Calculated properties

Compound	Space group	Theory	Mean distance from Sn to its 11 nearest neighbours [Å]
Sn$_3$Ag$_2$Au$_4$	#12	r2SCAN	3.052